Computed values

DD-PBE0 on HSE06 geometries predicts that Tc incorporated on the Ti sublattice (TcTi) in tetragonal strontium titanium oxide in I4/mcm (charge +2, spin 1/2, about C1 symmetry, nucleus: Tc with 6 O at 1.82 to 1.98 Å, part of the defect and with the most spin) (remark: transition-metal guests' couplings missed their lab check; some of the distortion may be the host's own; the orbital term is left out, and may be large) has a ⁹⁹Tc dipolar hyperfine constant b (A∥ = a + 2b) of -129 MHz.
HSE06 ΔSCF on r2SCAN+rVV10 geometries gives a C atom (in C2H6Ga; bonded to 3 H and Ga; one of 2 alike) of the adsorbed product of the step O-H* + GaMe3 → O-GaMe2* + CH4 on Ge(100)-(2×1) with every dimer capped by one OH and one H, the OH groups aligned on one side of the row (adsorbed at a surface density of 0.78 × 10¹⁴ per cm²) (remark: its lab check passed, but had no case like this; the product may have lower forms) a C 1s binding energy (referenced to the vacuum level of the adsorbate-free surface, calibrated to one measured line) of 288.35 eV.
PBEsol on r2SCAN geometries predicts that Pt on Mo's site in Mo3Si in Pm-3n (remark: not checked against measurements) has a solution energy of Pt relative to bulk Pt and bulk Mo of 1.27 eV.
r2SCAN+rVV10 predicts that one Kr atom in amorphous-phase MgSiO3 (static, min.-energy site, 1 cell, d(center–nearest atom) = 2.33 Å in pristine glass, min. contact d(Kr···O) = 2.74 Å) (remark: a learned potential made the glass; bonds of the glass change) has a Bader charge on Kr of 0.00 e, a max. glass-atom displacement of 1.40 Å, a glass strain energy of 0.38 eV and a residual E_strain (gas removed) of 0.10 eV.
r2SCAN predicts that the recoil ejection of AlCl from the surface of rearranged form of amorphous Al2O3 with OH, then modified (added HCl: 0.9 per nm²) (kick along the outward normal to the group fragment of 1 Al and 1 Cl as a whole, which has 4 Al-O bonds to the surface and whose Al lies 2.50 Å below the highest atom, 1.11 nm² cell at 0 K) (remark: not checked against measurements; a learned potential made the glass) has a frozen-atom removal energy (to take neutral fragment of 1 Al and 1 Cl far away with every atom frozen) of 12.46 eV.
optB88-vdW//rev-vdW-DF2 gives O3/Ru(0001) precovered with dmpd at a density of 1.3 nm⁻² (1.59 nm² cell, dmpd: 2,4-dimethylpentadienyl) (remark: the same calculation in rev-vdW-DF2 missed its lab check on clean surfaces; includes a transfer of charge that depends on the cell, and is probably overstated; an adsorbed state may be short-lived; only a state on top of the layer, and a chemisorbed one may have been missed; it may split as it lands) a surface binding energy of the adsorbate, Eb (negative if bound) of -1.02 eV.
r2SCAN+rVV10 predicts that the reaction NH3 → NH2* + H* (dissociative adsorption) on clean Cu(110) (lateral cell area of 1.08 nm²) has a ΔZPE‡ (transition state minus adsorbed state) of -0.18 eV, a zero-point energy correction to the transition-state energy relative to the separated reactants of -0.09 eV, a zero-point energy correction to the adsorption energy before reaction of 0.10 eV and a zero-point energy correction to the reaction energy from the separated reactants to the product of -0.06 eV.
optB88-vdW on rev-vdW-DF2 geometries gives an ordered monolayer of the alcohol C4H10O (R-OH → RO* + H*, R = butyl, H* on a surface anion) on rutile TiO2, clean (110) surface (Γ = 3.49 molecules nm⁻², 2/cell) (remark: not checked against measurements; sensitive to the slab's thickness; protons moved, so the layer isn't quite the equation's product) a reaction energy per molecule relative to the uncoated surface and gas-phase molecules (negative = favorable) of -1.73 eV.
r2SCAN predicts that a pair made of a substitutional Bi atom and a Si interstitial (Bi_Si–Si_i) in diamond cubic elemental silicon (μ_tot(q = 0) = 1 μB, μ_tot(q = -1) = 0 μB) (remark: it has rearranged away from the named sites; such energies were too low in their lab check) has a vertical transition energy for radiative electron capture, initial charge state 0 of 0.09 eV, an E_abs for electron photoemission to the conduction band from q = -1 (vertical) of 0.15 eV, a vertical optical emission energy, defect to valence band, charge -1 before capture of 0.63 eV and an E_abs for hole photoemission to the valence band from q = 0 (vertical) of 0.69 eV.
PBEsol on rescaled r2SCAN geometries predicts that brittle cleavage along a (100) sheet of Ti solutes occupying Mo lattice sites in cubic Mo (molybdenum) in Im-3m (2.52 Ti atoms/nm² (1 per 4 primitive surface cells), charge-neutral supercell, cleaved between atomic layers 1.58 Å apart) (remark: not checked against measurements; may be of another magnetic state) has a Griffith work of fracture after relaxation (both fracture surfaces together) of 7.03 J/m^2.
HSE06 on r2SCAN geometries gives a Zn atom (bonded to 4 O; 3.74 Å from the defect) at an O vacancy (charge +2; the missing O was bonded to 2 Ga and 1 Zn; nearest metals Ga at 1.8 Å, Zn at 2.4 Å, Ga at 2.5 Å, Ga at 3.2 Å and Ga at 3.5 Å) in gallium zinc oxide (amorphous, 5 Ga per 1 Zn) (remark: such values missed their lab check; a learned potential made the glass) a ⁶⁷Zn quadrupolar coupling constant C_Q of 15.0 MHz.
HSE06 on r2SCAN geometries predicts that an O atom (bonded to 3 Ga; 3.45 Å from the defect) (the lower in coupling of 2 such) at an O vacancy with one H 2.4 Å away (charge -1; as H on metal; the missing O was bonded to 4 Ga; the metals nearest to the vacant site are Ga at 1.2 Å, Ga at 1.5 Å, Ga at 3.2 Å, Ga at 3.4 Å and Ga at 3.4 Å) in Ga2O3 with an amorphous structure (remark: such values missed their lab check; a learned potential made the glass; metals trap two of the electrons) has a NQCC C_Q for ¹⁷O of 4.47 MHz.
r2SCAN+rVV10 gives the band of the Zr-O stretch of OH bonded to Zr (the lower in wavenumber of 2 such; 2 modes per cell) at the reacting site before the step Zr-O-H* + Hf(NMe2)4 → Zr-O-Hf(NMe2)3* + HNMe2 (earlier: ZrCl4 binds at O-H and loses Cl as HCl, then H2O replaces the grafted group's Cl with OH, releasing HCl (three times)) on hydroxylated α-cristobalite SiO2(101) (single silanols, 4.9 OH/nm²) (A_cell = 1.6 nm²) (remark: such values missed their lab check in r2SCAN+rVV10; less sure, as it couples to atoms that were held) a harmonic freq. (intensity-weighted avg.) of 569 cm⁻¹ and a harmonic band position after H → D exchange of 559 cm⁻¹.
HSE06 gives a pair made of S incorporated on the O sublattice and W incorporated on the Hf sublattice (SO–WHf) in baddeleyite-type hafnium dioxide (charge 0, spin 1, on the O site with 3 Hf at a mean 2.08 Å, about C1 symmetry, nucleus: Hf with 7 O at 2.04 to 2.23 Å, 3.49 Å from the atom with the most spin) (remark: hardly checked against measurements for such a metal; the isotropic part lacks core polarization) a ¹⁷⁷Hf principal hyperfine coupling constant (smallest in magnitude) of 5.01 MHz, a ¹⁷⁷Hf HFC principal value Aii (second largest in magnitude) of 5.50 MHz and a principal component of A(¹⁷⁷Hf) with the largest absolute value of 6.06 MHz.
HSE06 + one-dimensional multiphonon theory gives Ge on Zn's site in zinc-blende ZnS in F-43m (net spin 0 μB at charge +2 and 1 μB at charge +1) (remark: other routes probably dominate; depends on where the coupling is taken; such values missed their lab check badly, and real capture can be far faster) a σp(T = 300 K) for direct multiphonon capture of a hole at a defect of charge +1 of 1.3e-23 cm², a σp(T = 450 K) for direct multiphonon capture of a hole at a defect of charge +1 of 1.9e-22 cm², a hole capture coefficient Cp at room temperature by direct multiphonon capture, initial charge state +1 of 1.5e-16 cm³/s and an Ea(σp) near 300 K, q = +1 before capture of 0.18 eV.
r2SCAN+rVV10 predicts that a shorted capacitor of polar (Pca21) Hf0.5Zr0.5O2 (001) between Nb(110) electrodes (8 cation planes thick, ordered alloy, bcc Nb strained to fit the film, abrupt single-domain model, polarization counted from cubic fluorite, polarized from bottom to top, with one O moved from the film's outermost layer into the electrode at the bottom interface, one per 79 Å², neutral cell, planes counted from the interface that the polarization points away from) (remark: not checked against measurements) has a shift of the local bands in cation layer 7 caused by the defect, measured from the Fermi energy of -0.01 eV and a shift of the local bands in cation layer 8 caused by the defect, measured from the Fermi energy of 0.00 eV.